We ran r2SCAN on Au5Ba6Ge (space group Cmmm) and found that its ε′(633 nm) is -4.6 and its imaginary part of the relative permittivity at 633 nm is 7.0. We ran r2SCAN on CuPdCa2 (space group Fm-3m) and found that its ε′(633 nm) is -13 and its imaginary part of the relative permittivity at 633 nm is 8.1. When SnPd2Y2 (space group C2/c) is calculated with r2SCAN, the ε′(633 nm) is -5.2 and the imaginary part of the relative permittivity at 633 nm is 18. We ran r2SCAN on CuAu4Ge (space group C2/m) and found that its ε′(633 nm) is -12 and its imaginary part of the relative permittivity at 633 nm is 20.